{"compound": "amorphous InGaZnO4", "system": "O atom (bonded to 2 In, 1 Ga and 1 Zn at 1.94 to 2.28 Å), defect-free, quenched sample 2", "method": "r²SCAN with semicore states", "remark": "such values missed their lab check; a learned potential made the glass; the sign means little, as η is near 1", "¹⁷O quadrupolar coupling constant C_Q [MHz]": 2.00}